DFT results

Calculations on a C dangling bond (backed by three Si, a C adatom over a second-layer C) with added H near the interface of SiO2 on the polar faces of 4H-SiC (0.4 Å into the amorphous SiO2 from interface 1, the Si face, (0001), of 4H-SiC against SiO2) with HSE (remark: one site in one model; shallow levels aren't counted; a lower structure may be missing; the defect moves or rebonds away from this site) yield a trap charge state in equilibrium with EF at Ev of 4H-SiC of 2 e and an equilibrium charge state at EF = EC in 4H-SiC of 0.00 e.